Formula & Symmetry & Case & Functional & Remark & Result \\
\hline
zinc-blende gallium monophosphide & - & bromine interstitial migration, path: the lowest for long-range travel, charge +1 & PBEsol & not checked against measurements & activation energy for migration 1.10 eV; migration volume ΔV$_{m}$ = ∂E$_{m}$/∂P 4.2 Å^3; biaxial strain sensitivity of the activation energy for migration, (001) plane, tension positive, signed minimum over orientations -76 meV/%; biaxial strain sensitivity of the activation energy for migration, (001) plane, tension positive, signed maximum over orientations 79 meV/%; min. dE_m/dε over orientations (uniaxial stress ∥ [110], tensile ε > 0) -40 meV/%; max. dE_m/dε over orientations (uniaxial stress ∥ [110], tensile ε > 0) 43 meV/% \\
Mo$_{2}$N (dimolybdenum nitride) & I4$_{1}$/amd & germanium interstitial migration & optB86b-vdW on r²SCAN geometries & not checked against measurements; the host's order may not be its lowest; the perfect host can distort, which makes this less sure; a lower, disordered structure isn't counted & activation energy for migration within the (001) plane 2.13 eV; 3D migration barrier 2.67 eV; solution energy at the highest saddle point, relative to bulk Ge 5.92 eV \\